First-principles data

crystal & case & functional & remark & O Bader charge (one atom, 2.1 Å from the defect center) [e] & Hf Bader charge (one atom, 2.2 Å from the defect center) [e] & O Bader charge (one atom, 2.3 Å from the defect center) [e] & O Bader charge (one atom, 2.5 Å from the defect center) [e] & O Bader charge (one atom, 2.6 Å from the defect center) [e] & Hf Bader charge (one atom, 2.6 Å from the defect center) [e] \\
\hline
monoclinic hafnium(IV) oxide & substitutional S on the O site, q = +4, 3-fold coordinated O site, host O–Hf bond lengths 2.04–2.14 Å & r²SCAN & metastable, as the same atoms form a lower defect & -1.24 & 2.54 & -1.24 & -1.36 & -1.26 & 2.63 \\